Computed values

Formula & Symmetry & Method & Result \\
\hline
RhTaO$_{4}$ & I4$_{1}$md & HSE & formation enthalpy -2.11 eV per atom \\
KBaFe$_{3}$Co$_{3}$ & Amm2 & r²SCAN & Wulff-averaged surface energy 0.49 J m⁻²; fraction of the Wulff shape covered by the predominant {hkl} family 52 %; degree of flatness of the equilibrium particle shape 1.05; degree of elongation of the equilibrium particle shape 2.27; sphericity Ψ of the equilibrium particle shape 0.84; formation energy of a 5 nm nanoparticle 0.676 eV per atom \\